Calculated properties

With HSE06, we obtain for La4O4SeS2 (Amm2) a calculated direct band gap of 3.17 eV and a calculated electronic band gap Eg with SOC included of 3.13 eV.
Calculations on pyrochlore Lu2Pt2O7 with HSE06 yield a calculated direct band gap of 3.84 eV.